glassy Ta₃N₅, reaction Ta-N + HF → Ta-F + H-N of one molecule with one Ta-N bond, at one representative 2.16 Å Ta–N bond, attacked Ta coordinated by 7 N, leaving N by 4 Ta at 101°, 102° and 138° to that bond / rev-vdW-DF2 on r²SCAN+rVV10 geometries (remark: the same calculation in r2SCAN+rVV10 missed its lab check on reaction energies; a learned potential made the glass; other bonds change too; the search is unsure in glasses with a metal; the molecule falls apart with no barrier; the search may have missed a lower form) / reaction energy (from the free gas and the empty glass, negative if favourable): 0.62 eV
W(110) clean surface, reaction AlMe2* → AlMe* + Me* (further dissociation; following AlMe3 → AlMe2* + Me*; the grafted Al is bonded to four W of the surface), 1.13 nm² surface cell / rev-vdW-DF2//r²SCAN+rVV10 (remark: not checked against measurements) / reaction energy: -0.37 eV / reaction energy (to the product, at the best site found): -0.77 eV
*SiHN(C(CH₃)(NCH₃))(CH₃) dissociation to *Me-amd + *SiH on the Ni termination of δ-Ni₂Si(100) (unit cell with b < a < c), Me-amd: N,N'-dimethylacetamidinate / r²SCAN+rVV10//rev-vdW-DF2 (remark: not checked against measurements) / reaction energy (each species adsorbed separately): 0.32 eV
Al(CH₃)I₂* dissociation into AlI₂* and CH₃* on the Al-terminated θ-CuAl₂(001) surface / r²SCAN+rVV10//rev-vdW-DF2 (remark: this method puts whole depositions too far uphill) / reaction energy (each species adsorbed separately): 0.12 eV
methylated a-SiO₂ (SiOCH model) with 2.8 Si-CH₃ and 1.4 OH per nm², reaction O-H* + Ru(tmm)(CO)3 → O-Ru(CO)3(tmm·H)* (Ru(tmm)(CO)3 = tricarbonyl(trimethylenemethane)ruthenium) at a full inhibitor layer of 1,3-dimethylimidazol-2-ylidene (bound by IMe + H* → C5H9N2*; 0.7 per nm²), 1.45 nm² supercell / rev-vdW-DF2//r²SCAN+rVV10 (remark: not checked against measurements; one patch of a glass that a learned potential made; the slab may have a lower form) / reaction energy (from the separated reactants to the adsorbed products): -0.30 eV
CF₃C(O)₂CHC(CF₃)O* dissociation into CHC(CF₃)O* and CF₃C(O)O* on Rh(211) / rev-vdW-DF2 (remark: not checked against measurements) / reaction energy (each species adsorbed separately): -1.03 eV
SiH₂Cl* -> SiH₂* + Cl* on PtSi(011) with Si termination, in the b < a < c setting / r²SCAN+rVV10//rev-vdW-DF2 (remark: not checked against measurements) / reaction energy (each species adsorbed separately): -0.46 eV
reaction CH₃C(O)NC* + O* → CH₂C(O)NC* + OH* on the Ru(101̄5) surface / r²SCAN+rVV10//rev-vdW-DF2 (remark: not checked against measurements) / reaction energy (each species adsorbed separately): 0.05 eV
SiI₂OCH₃(ads) → SiIOCH₃(ads) + I(ads) on Si-terminated NbSi₂(101̄2) / r²SCAN+rVV10//rev-vdW-DF2 (remark: not checked against measurements; the surface itself rearranges) / reaction energy (each species adsorbed separately): -0.47 eV
the reaction CH3NC(CH3)NCH2* → CH3NC(CH3)NCH* + H* on Al-terminated RuAl(100) / rev-vdW-DF2 (remark: not checked against measurements) / reaction energy (each species adsorbed separately): 0.93 eV
a-SiOCN containing 11 at.% H (Si₄₀O₄₀N₁₈C₁₀H₁₄ cell), reaction Si-N + NH3 → Si-NH2 + H-N of one molecule with one Si-N bond, at a single typical bond 1.77 Å long, where the attacked Si has 1 Si–O, 2 Si–N and 1 Si–C bonds and the leaving N has 3 N–Si bonds, the reacting one at 107° and 122° to the others / r²SCAN on r²SCAN+rVV10 geometries (remark: the same calculation in r2SCAN+rVV10 missed its lab check on reaction energies; the glass is a bond-switching model; other bonds change too) / reaction energy (from the free gas and the empty glass, negative if favourable): 1.69 eV
bare Cu(111), reaction PhNMe2 → C8H10N* + H* (by C-H scission; PhNMe2 = N,N-dimethylaniline), 0.88 nm² cell / optB88-vdW//r²SCAN+rVV10 (remark: not checked against measurements) / reaction energy (from the separated reactants to the adsorbed products, with the surface annealed): -0.42 eV
decomposition of surface-bound CH₃N(CH)CH₂CN(CH₂)CH₃ to surface-bound CH₃N(CH)CH₂CN(CH)CH₃ and hydrogen adatom on Co(0001) / RPBE//rev-vdW-DF2 (remark: not checked against measurements) / reaction energy (each species adsorbed separately): -0.16 eV
reaction CH₃C(CH₃)N* + O* → CH₃C(CH₂)N* + OH* on the Mo(321) surface / RPBE//rev-vdW-DF2 (remark: not checked against measurements) / reaction energy (each species adsorbed separately): 0.16 eV
amorphous HfO₂ surface with an OH density of 6.7 nm⁻², reaction O-H* + Hf(OtBu)4 → O-Hf(OtBu)3* + tBuOH (Hf(OtBu)4 = tetrakis(tert-butoxo)hafnium) at a full inhibitor layer of aniline (bound by aniline + OH* → C6H6N* + H2O; 4.2 per nm²), 1.19 nm² supercell / ωB97M-V//r²SCAN+rVV10 (remark: not checked against measurements; a surface atom is drawn up, over an unknown barrier; one patch of a glass that a learned potential made) / reaction energy (from the separated reactants to the adsorbed products): 0.84 eV
amorphous Al2O3, reaction Al-O + NH3 → Al-NH2 + H-O of one molecule with one Al-O bond, at one 1.77 Å bond picked as typical, with the attacked Al bonded to 4 O, and the leaving O to 3 Al at angles of 115° and 118° to the bond / r²SCAN+rVV10 (remark: this method missed its lab check on reaction energies; a learned potential made the glass; other bonds change too; the search is unsure in glasses with a metal; the attacked bond doesn't fully break) / reaction energy (from the free gas and the empty glass, negative if favourable): 2.01 eV
(110)-oriented rutile TiO₂ with a bare surface, etch step *OH + *OH → *O + H2O(g) (H2O forming from OH and a neighbouring OH; once the site has reacted with 2 HF), 1.15 nm² surface cell / rev-vdW-DF2//r²SCAN+rVV10 (remark: not checked against measurements; other bonds change too; sensitive to the slab's thickness; the initial surface may have a lower form) / reaction energy (to the separated products, at the best site found): 1.00 eV
a-Ta₂O₅ (4.7 OH/nm²) after the reaction O-H* + Ru(tmm)(CO)₃ → O-Ru(CO)₃(tmm·H)*, reaction Ru(CO)3(tmm·H)* + H2 → Ru(CO)2(tmm·H)(H2)* + CO, 1.27 nm² supercell / r²SCAN+rVV10 (remark: not checked against measurements; one patch of a glass that a learned potential made; the slab has a lower form) / reaction energy (from the separated reactants to the adsorbed products): 0.76 eV / reaction energy (from the separated reactants to the separated products): 1.05 eV / desorption energy of the gaseous product: 0.28 eV
hydroxylated β-Ga2O3(010), with 5.8 terminal OH and 5.8 bridging OH per nm², reaction O-H* + TiCl4 → O-TiCl3* + HCl (first ligand exchange), 1.37 nm² cell / HSE06-D3(BJ)//r²SCAN+rVV10 (remark: not checked against measurements; other bonds change too) / reaction energy (from the separated reactants to the separated products): -1.11 eV / reaction energy (from the separated reactants to the adsorbed products, before desorption): -1.59 eV / desorption energy of the gaseous product: 0.48 eV
clean (110) surface of GaSb, reaction Al (adatom) + Ga (top layer) → Al (top layer) + Ga (adatom) (an adatom's exchange into the top layer), 1.58 nm² surface cell / HSE06-D3(BJ)//r²SCAN+rVV10 (remark: not checked against measurements) / reaction energy: -0.38 eV
SiH₃Cl* dissociation to SiH₃* + Cl* over Si-precovered, Si-terminated tetragonal MoSi₂(112) (16.9 adatoms/nm²), surface cell area 1.24 nm² / rev-vdW-DF2 (remark: not checked against measurements; the surface itself rearranges; the layer rearranges into a lower form than its reference; the layer has a lower arrangement that the search missed) / reaction energy (each species adsorbed separately): -1.36 eV
the reaction Ti(N(CH3)2)2(NH)* → Ti(N(CH3)2)2* + NH* on N/Ti-terminated TiN(100) / r²SCAN+rVV10//rev-vdW-DF2 (remark: this method puts whole depositions too far uphill) / reaction energy (each species adsorbed separately): 1.95 eV
Si(100) (2×1) reconstructed surface with every dimer atom capped by one H, reaction MoO2Cl2 → MoOCl2* + O*, 1.18 nm² supercell / r²SCAN+rVV10 (remark: not checked against measurements; the path was followed in a higher electronic state) / reaction energy (from the separated reactants to the adsorbed products, with the surface annealed): -1.03 eV
reaction ZrCp2* → Zr(Cp)* + (Cp)* on Si-terminated ZrSi2(021) (axes c < a < b) / r²SCAN+rVV10//rev-vdW-DF2 (remark: this method puts whole depositions too far uphill) / reaction energy (each species adsorbed separately): -0.20 eV